First-principles data

## organosilicate glass (SiCOH) with one methyl group to three Si (modelled as Si30C10O55H30), reaction Si-CH3 + H2S → Si-SH + CH4 of one molecule with one Si-CH3 bond, at one 1.84 Å bond picked as typical, with the attacked Si bonded to 3 O and 1 C, and the leaving C to 3 H and 1 Si at angles of 107°, 113° and 114° to the bond, in the product
r²SCAN+rVV10 results
remark: the glass is a bond-switching model
r(Si_attacked–S_molecule): 2.11 Å